## reaction Ru(cymene)(chd)* → Ru(chd)* + cymene* on Ru(0001) precovered with 0.6 cymene per nm², 1.59 nm² cell, chd: 1,3-cyclohexadiene, cymene: p-cymene
optB88-vdW//rev-vdW-DF2 results
remark: the same calculation in rev-vdW-DF2 missed its lab check on clean surfaces' barriers; the barrier may be too high, as the path starts above the reactants' lowest state
barrier height from the adsorbed reactant to the transition state: 0.94 eV

## Ti(CH2)* → Ti* + CH2* on the Al-terminated (110) surface of Al3Ti
optB88-vdW//rev-vdW-DF2 results
remark: the same calculation in rev-vdW-DF2 missed its lab check; the program warned about an electronic state
barrier height from the adsorbed reactant to the transition state: 0.69 eV

## the reaction BH2Br* → BHBr* + H* on Mo(110)
RPBE//rev-vdW-DF2 results
barrier height from the adsorbed reactant to the transition state: 0.51 eV
energy of the activated complex relative to the reactant in the gas phase: -1.64 eV

## the reaction SiN* → N* + Si* on Ni/Si-terminated NiSi(111)
r²SCAN+rVV10//rev-vdW-DF2 results
remark: the same calculation in rev-vdW-DF2 missed its lab check
barrier height from the adsorbed reactant to the transition state: 0.90 eV

## CH2NH2* dissociation to CHNH2* + H* on Si-terminated IrSi(011) (cell axes ordered b < a < c)
rev-vdW-DF2 results
remark: this method missed its lab check
barrier height from the adsorbed reactant to the transition state: 0.78 eV

## splitting of adsorbed CH2N into adsorbed HCN and one hydrogen adatom on the silicon-terminated (10-11) plane of hexagonal MoSi2
r²SCAN+rVV10//rev-vdW-DF2 results
remark: the same calculation in rev-vdW-DF2 missed its lab check
barrier height from the adsorbed reactant to the transition state: 0.82 eV

## formation of OH* and adsorbed atomic carbon from COH* on rhodium (111) precovered with O at an areal density of 6.0 at./nm², supercell area of 1.01 nm²
r²SCAN+rVV10//rev-vdW-DF2 results
remark: the same calculation in rev-vdW-DF2 missed its lab check on clean surfaces' barriers; the slab's lower magnetic state isn't used
barrier height from the adsorbed reactant to the transition state: 1.93 eV
reverse activation barrier from the separately adsorbed products: 0.93 eV
TS energy shift, covered minus clean surface, gas-referenced: 0.35 eV

## the reaction CH3CHCH* → CH3CCH* + H* on Al-terminated γ-TiAl(110)
r²SCAN+rVV10//rev-vdW-DF2 results
remark: the same calculation in rev-vdW-DF2 missed its lab check; the saddle is mainly another motion than the bond's breaking; the slab's lower magnetic state isn't used
barrier height from the adsorbed reactant to the transition state: 0.52 eV

## CH3F(ads) → CH3(ads) + F(ads) on the W(110) surface
RPBE//rev-vdW-DF2 results
barrier height from the adsorbed reactant to the transition state: 0.87 eV
energy of the activated complex relative to the reactant in the gas phase: 0.96 eV

## reaction Co(acac)3* → Co(CH3C(O)CHC(CH2)O)(acac)2* + H* on Si-terminated CoSi2(111), acac: acetylacetonate
optB88-vdW//rev-vdW-DF2 results
remark: the same calculation in rev-vdW-DF2 missed its lab check
barrier height from the adsorbed reactant to the transition state: 1.05 eV
energy of the activated complex relative to the reactant in the gas phase: -0.03 eV

## reaction Ni(tmeda)* → Ni* + tmeda* on Al/Ni-terminated NiAl(110), tmeda: tetramethylethylenediamine
rev-vdW-DF2 results
remark: this method missed its lab check; DFT didn't follow the whole path
barrier height from the adsorbed reactant to the transition state: 0.96 eV

## the reaction BBB* → B2* + B* on Si-terminated NiSi2(111)
rev-vdW-DF2 results
remark: this method missed its lab check; the surface itself rearranges; the top lies below the separated reactants or products
barrier height from the adsorbed reactant to the transition state: 0.78 eV

## reaction Mo((CH3)3CN)(NH3)* → Mo((CH3)3CN)* + NH3* on Mo/N-terminated β-Mo2N(001)
RPBE//rev-vdW-DF2 results
barrier height from the adsorbed reactant to the transition state: 0.72 eV

## the reaction RuCl(CO)3* → Ru(CO)3* + Cl* on Al-terminated RuAl(100)
optB88-vdW//rev-vdW-DF2 results
remark: the same calculation in rev-vdW-DF2 missed its lab check
barrier height from the adsorbed reactant to the transition state: 0.09 eV

## the reaction SiHN(CH3)2* → N(CH3)2* + SiH* on Si-terminated TaSi2(10-12)
r²SCAN+rVV10//rev-vdW-DF2 results
remark: the same calculation in rev-vdW-DF2 missed its lab check
barrier height from the adsorbed reactant to the transition state: 0.33 eV

## H2(a) → 2 H(a), CoSi(100), Co/Si termination
rev-vdW-DF2 results
remark: this method missed its lab check
barrier height from the adsorbed reactant to the transition state: 0.43 eV
energy of the activated complex relative to the reactant in the gas phase: -0.23 eV

## CH2CCCHCHC(ads) → CHCCCHCHC(ads) + H(ads) on the Ir(211) surface
rev-vdW-DF2 results
remark: this method missed its lab check
barrier height from the adsorbed reactant to the transition state: 0.73 eV

## SiClI* dissociation to SiI* + Cl* on Ni-terminated δ-Ni2Si(100) (cell axes ordered b < a < c)
RPBE//rev-vdW-DF2 results
remark: an adsorbate has partly split
barrier height from the adsorbed reactant to the transition state: 0.67 eV

## the reaction SiCl3I* → SiCl2I* + Cl* on Si-terminated tetragonal WSi2(112)
optB88-vdW//rev-vdW-DF2 results
remark: the same calculation in rev-vdW-DF2 missed its lab check
barrier height from the adsorbed reactant to the transition state: 0.52 eV
energy of the activated complex relative to the reactant in the gas phase: -0.11 eV

## the reaction SiBr3I* → SiBr2I* + Br* on Si-terminated C49-TiSi2(021) (axes a < c < b)
rev-vdW-DF2 results
remark: this method missed its lab check
barrier height from the adsorbed reactant to the transition state: 0.22 eV
energy of the activated complex relative to the reactant in the gas phase: -0.40 eV

## the reaction cyclo[CCHCHCHCH]* → CHCHCHCHC* on Co(0001)
rev-vdW-DF2 results
remark: this method missed its lab check
barrier height from the adsorbed reactant to the transition state: 0.38 eV

## reaction Ti(N(CH3)2)2(NH2)Cl* → Ti(N(CH3)2)2(NH2)* + Cl* on N/Ti-terminated TiN(100)
RPBE//rev-vdW-DF2 results
remark: the top lies below the separated reactants or products
barrier height from the adsorbed reactant to the transition state: 0.57 eV

## HCN(ads) → CH(ads) + N(ads) on Al3Sc(111) with mixed Al/Sc termination
rev-vdW-DF2 results
remark: this method missed its lab check
barrier height from the adsorbed reactant to the transition state: 0.59 eV
energy of the activated complex relative to the reactant in the gas phase: -1.15 eV

## splitting of chemisorbed (CH3)3CNH into adsorbed (CH3)3CN and a hydrogen adatom on Al-terminated Al3Ta(110)
optB88-vdW//rev-vdW-DF2 results
remark: the same calculation in rev-vdW-DF2 missed its lab check
barrier height from the adsorbed reactant to the transition state: 1.25 eV